DFT results

Within SevenNet-l3i5 (machine-learned potential), orthorhombic BaSrZrTiO$_6$ [Pmm2] is found to have a bulk modulus of 130 GPa. rhombohedral Li$_2$BiVO$_6$ [R3] was studied in PET-MAD-S 1.6+D3(BJ) (machine-learned potential), where its bulk modulus equals 115 GPa. YScInN3 [P3m1] was studied in PET-OMat-S (machine-learned potential), where its bulk modulus equals 162 GPa. Fe3GaN [Pm-3m] was studied in MACE-MPA-0 (machine-learned potential), where its bulk modulus equals 175 GPa. fcc palladium was studied in CHGNet 0.3.0 (machine-learned potential), where its bulk modulus equals 161 GPa. When it is measured, the bulk modulus is 193 GPa (fcc, 298 K, from elastic constants). orthorhombic LaYAl$_2$O$_6$ [Imm2] was studied in PBE, where its bulk modulus equals 183 GPa. Within PET-OMat-S (machine-learned potential), BaSrHf2O6 [P4/mmm] (at 3 GPa) is found to have a bulk modulus of 173 GPa. Within PBEsol+D3, wurtzite magnesium telluride is found to have a bulk modulus of 39 GPa. Within PET-OMat-S (machine-learned potential), Mg5SSe4 [R3m] is found to have a bulk modulus of 46 GPa. Within SevenNet-l3i5 (machine-learned potential), cubic TiIn$_3$N$_4$ [Pm$\bar{3}$m] is found to have a bulk modulus of 194 GPa. Within LDA, tetragonal AlSiGeNbO$_8$ [I$\bar{4}$m2] is found to have a bulk modulus of 238 GPa. Within PBEsol, CdZn2O3 [P3m1] is found to have a bulk modulus of 125 GPa.